Crystal	Case	Functional	Remark	ΔE_B(Ga 1s, initial state) with respect to the pristine-film Ga average [eV]	Defect-induced initial-state shift in the Ga 1s binding energy of the same atom [eV]
amorphous InGaZnO4 of low density (4.75 g/cm³)	Ga atom (bonded to 4 O; 3.98 Å from the defect) at an O vacancy holding one H (charge -1; as H on metal; the missing O was bonded to 1 Ga and 2 Zn; nearest metals Ga at 1.8 Å, Zn at 2.3 Å, Zn at 2.7 Å, In at 3.1 Å and Ga at 3.8 Å)	r2SCAN meta-GGA	not checked against measurements; a learned potential made the glass; metals trap two of the electrons, and in HSE06 such forms are almost never as stable as charge +1; without the cell's charged background, about 0.2 eV higher per unit of positive charge; with the core hole its sign may differ	0.38	0.16